First-principles data

[DFT (r2SCAN)] CsCl-type IrAl(110) / 4 atomic planes of hcp Ru(0001) / CsCl-type IrAl(110) junction, ordered bottom → top, 5:10:5 lateral supercell, strained ≤3.2%, close-packed directions in parallel (remark: an idealized interface): net Bader charge per area of the lower IrAl = 2.6 e/nm², net Bader charge per area of the Ru = -5.2 e/nm², net Bader charge per area of the upper IrAl = 2.6 e/nm²
[DFT (r2SCAN)] CsCl-type IrAl(110) / C11b WSi2(110) junction, bottom-up sequence, lattice matching 11:8 (surface cells), largest strain 1.9%, in-plane rotation of close-packed rows 13° per successive crystal (remark: an idealized interface): net Bader charge per area of the lower IrAl = -0.2 e/nm², net Bader charge per area of the upper WSi2 = 0.2 e/nm²